DFT results

Crystal  Space group  System  Functional  Result
Y2Rh4IrB4  Fmmm  193Ir Mössbauer spectrum  r2SCAN  isomer shift at Ir nuclei with respect to a metallic Ir absorber 0.68 mm/s
YCoIr2Ga4  R-3m  193Ir Mössbauer spectrum  r2SCAN  isomer shift at Ir nuclei with respect to a metallic Ir absorber -0.04 mm/s
SrCa2IrO5  Immm  193Ir Mössbauer spectrum  r2SCAN  isomer shift at Ir nuclei with respect to a metallic Ir absorber -0.82 mm/s
NaAgIrF6  P-31c  193Ir Mössbauer spectrum  r2SCAN  isomer shift at Ir nuclei with respect to a metallic Ir absorber -1.80 mm/s
CaIr2Al2  P4/mbm  193Ir Mössbauer spectrum  r2SCAN  isomer shift at Ir nuclei with respect to a metallic Ir absorber 0.40 mm/s
Sc2Co3Ir  R-3m  193Ir Mössbauer spectrum  r2SCAN  isomer shift at Ir nuclei with respect to a metallic Ir absorber 1.68 mm/s
Ni15IrGe4  P4/mmm  193Ir Mössbauer spectrum  r2SCAN  isomer shift at Ir nuclei with respect to a metallic Ir absorber 0.98 mm/s
Y3IrCu3  C2/m  193Ir Mössbauer spectrum  r2SCAN  isomer shift at Ir nuclei with respect to a metallic Ir absorber 1.98 mm/s
Ca2PtIrO6  C2/m  193Ir Mössbauer spectrum  r2SCAN  isomer shift at Ir nuclei with respect to a metallic Ir absorber -0.71 mm/s
Ce2IrIn8  P4/mmm  193Ir Mössbauer spectrum  r2SCAN  isomer shift at Ir nuclei with respect to a metallic Ir absorber -0.76 mm/s
La5Ir4Sn10  P4/mbm  193Ir Mössbauer spectrum  r2SCAN  isomer shift at Ir nuclei with respect to a metallic Ir absorber -0.56 mm/s
LaNiIrSnP  P4/nmm  193Ir Mössbauer spectrum  r2SCAN  isomer shift at Ir nuclei with respect to a metallic Ir absorber -0.91 mm/s
YHf2Ir2  I4/mmm  193Ir Mössbauer spectrum  r2SCAN  isomer shift at Ir nuclei with respect to a metallic Ir absorber 2.58 mm/s
Cs2Ac2IrO7  R-3c  193Ir Mössbauer spectrum  r2SCAN  isomer shift at Ir nuclei with respect to a metallic Ir absorber 0.96 mm/s
Sr2IrSi  Amm2  193Ir Mössbauer spectrum  r2SCAN  isomer shift at Ir nuclei with respect to a metallic Ir absorber 1.41 mm/s
In12Ga4Ir2O15  Pnn2  193Ir Mössbauer spectrum  r2SCAN  isomer shift at Ir nuclei with respect to a metallic Ir absorber -0.70 mm/s
Y2CoIr  Fm-3m  193Ir Mössbauer spectrum  r2SCAN  isomer shift at Ir nuclei with respect to a metallic Ir absorber 1.96 mm/s
Ta2IrSi2  C2/m  193Ir Mössbauer spectrum  r2SCAN  isomer shift at Ir nuclei with respect to a metallic Ir absorber 0.18 mm/s
Rb2LiIrF6  Fm-3m  193Ir Mössbauer spectrum  r2SCAN  isomer shift at Ir nuclei with respect to a metallic Ir absorber -3.08 mm/s; ΔEQ(Ir) 0.00 mm/s
Sc3HfIr4  I4/mmm  193Ir Mössbauer spectrum  r2SCAN  isomer shift at Ir nuclei with respect to a metallic Ir absorber 1.20 mm/s
VIrSi  P-6m2  193Ir Mössbauer spectrum  r2SCAN  isomer shift at Ir nuclei with respect to a metallic Ir absorber 0.57 mm/s
V2RuIr  Immm  193Ir Mössbauer spectrum  r2SCAN  isomer shift at Ir nuclei with respect to a metallic Ir absorber 1.48 mm/s
HfIrPt  Cmcm  193Ir Mössbauer spectrum  r2SCAN  isomer shift at Ir nuclei with respect to a metallic Ir absorber 0.19 mm/s
Ca2MgIr2Al  Ibam  193Ir Mössbauer spectrum  r2SCAN  isomer shift at Ir nuclei with respect to a metallic Ir absorber 1.75 mm/s
Mg8Ir2Bi3  Cmmm  193Ir Mössbauer spectrum  r2SCAN  isomer shift at Ir nuclei with respect to a metallic Ir absorber 0.49 mm/s
Y2CrIr3  R-3m  193Ir Mössbauer spectrum  r2SCAN  isomer shift at Ir nuclei with respect to a metallic Ir absorber 1.23 mm/s
La4IrSi3  Pmm2  193Ir Mössbauer spectrum  r2SCAN  isomer shift at Ir nuclei with respect to a metallic Ir absorber 1.56 mm/s
CaIr4B4  P42/n  193Ir Mössbauer spectrum  r2SCAN  isomer shift at Ir nuclei with respect to a metallic Ir absorber 0.08 mm/s
ScIrPtIn  I-4m2  193Ir Mössbauer spectrum  r2SCAN  isomer shift at Ir nuclei with respect to a metallic Ir absorber -0.32 mm/s
Ta7Ir6  R-3m  193Ir Mössbauer spectrum  r2SCAN  isomer shift at Ir nuclei with respect to a metallic Ir absorber 1.23 mm/s
ErIrGe2  Immm  193Ir Mössbauer spectrum  r2SCAN  isomer shift at Ir nuclei with respect to a metallic Ir absorber 0.22 mm/s
cubic double perovskite Sr2YIrO6  -  193Ir Mössbauer spectrum  r2SCAN  isomer shift at Ir nuclei with respect to a metallic Ir absorber 0.16 mm/s; ΔEQ(Ir) 0.00 mm/s